Computed values

crystal	symmetry	theory	result
In2Al6As6BiSb	Cm, No. 8	DFT (r2SCAN)	mean interatomic distance between indium and its 4 nearest neighbouring atoms 2.615 Å
In3Ga5Al2As2Sb8	Pm	DFT (r2SCAN)	mean interatomic distance between indium and its 4 nearest neighbouring atoms 2.786 Å; mean interatomic distance between gallium and its 4 nearest neighbouring atoms 2.643 Å
In3Ga2ScN6	Pmm2, No. 25	hybrid DFT (HSE06)	mean interatomic distance between indium and its 4 nearest neighbouring atoms 2.146 Å
Ag4Al3InSe8	C2	hybrid DFT (HSE06)	mean interatomic distance between indium and its 4 nearest neighbouring atoms 2.585 Å; mean interatomic distance between aluminum and its 4 nearest neighbouring atoms 2.403 Å
In2Ga2AlP4Sb	Pm, No. 6	DFT (r2SCAN)	mean interatomic distance between indium and its 4 nearest neighbouring atoms 2.594 Å; mean interatomic distance between gallium and its 4 nearest neighbouring atoms 2.453 Å
AlInGa2PSb3	Pm, No. 6	DFT (r2SCAN)	mean interatomic distance between indium and its 4 nearest neighbouring atoms 2.720 Å; mean interatomic distance between aluminum and its 4 nearest neighbouring atoms 2.621 Å